DFT results

We ran hybrid DFT (HSE06) on magnesium at an interstitial site in hexagonal MoTe2 and found that its shortest Mg–Te bond length, q = +2 is 2.81 Å and its shortest Mg–Te bond length, q = +1 is 2.81 Å.
When magnesium at an interstitial site in alpha-GeTe (R3m) is calculated with hybrid DFT (HSE06), the shortest Mg–Te bond length, q = +2 is 2.76 Å and the shortest Mg–Te bond length, q = 0 is 2.73 Å.
We ran r2SCAN+rVV10 on Mg on As's site in α-As2Te3 (C2/m) (on the 4i site with 6 Te neighbours at a mean 2.88 Å) and found that its shortest Mg–Te bond length, q = -1 is 2.88 Å and its distance of the Mg atom from the lattice site, charge -1 is 0.06 Å.